evGW0@r2SCAN predicts that In2S3 [R-3c] has a calculated widest gap near the Fermi level of 1.458 eV and a calculated gap between filled and empty levels of 1.458 eV. When In2S3 (β, I41/amd) is measured, the band gap is 2.0 eV (direct).

HSE06 predicts that Ni substituting for Mn in KMnF3 [Pnma] (1 in 8) (remark: not the ground state) has a calculated widest gap near the Fermi level of 3.895 eV, a calculated gap between filled and empty levels of 3.895 eV, a net spin moment of the cell of 37 μB and a largest spin moment on one atom of 4.466 μB.

DD-RSH-CAM predicts that monoclinic TlRbS5 [#8] has a calculated widest gap near the Fermi level of 3.477 eV and a calculated gap between filled and empty levels of 3.477 eV.

HSE12s predicts that Cs4Al4AsTe7 [P1] (middle pair) has a calculated widest gap near the Fermi level of 1.304 eV, a calculated gap between filled and empty levels of 0.956 eV, a net spin moment of the cell of 2 μB and a largest spin moment on one atom of 0.426 μB.

MVS gives B3 zinc monoxide a calculated widest gap near the Fermi level of 1.359 eV and a calculated gap between filled and empty levels of 1.359 eV. Measurements on it find a band gap of 3.27 eV (zinc blende).

HSE06 predicts that orthorhombic In4NP3 [#25] has a calculated widest gap near the Fermi level of 0.224 eV and a calculated gap between filled and empty levels of 0.224 eV.

PBEsol gives a Cr dopant on a Cu site (Cr_Cu) in cubic red copper oxide [#224] (site fraction 1/16) a calculated widest gap near the Fermi level of 0.207 eV and a calculated gap between filled and empty levels of 0.000 eV. When undoped Cu2O (Pn-3m) is measured, the band gap is 2.1 eV (direct).

HSE06 predicts that a Ge dopant on a Sn site (Ge_Sn) in stannite SnHgCu2Se4 (site fraction 1/4) has a calculated widest gap near the Fermi level of 0.394 eV and a calculated gap between filled and empty levels of 0.394 eV. In the lab, undoped SnHgCu2Se4 (stannite, I-42m) shows a band gap of 0.17 eV (300 K, direct).